DFT results

HSE gives Be on Ga's site next to In on Ga's site in β-Ga2O3 in C2/m (charge +1, spin 1, on the Ga site with 4 O at a mean 1.84 Å and the Ga site with 6 O at a mean 2.00 Å, about C1 symmetry, nucleus: Ga with 6 O at 1.91 to 2.16 Å, 2.16 Å from the atom with the most spin) an e²qQ/h for ⁶⁹Ga of 21.9 MHz, an asymmetry parameter η of 0.17, a Voronoi spin population of the atom of -0.007 electrons, an integrated s spin density inside the atomic PAW sphere of -0.002 electrons, an atomic p spin population ρp (PAW sphere) of -0.005 electrons and a d-projected spin magnetization within the atom's PAW sphere of -0.001 electrons.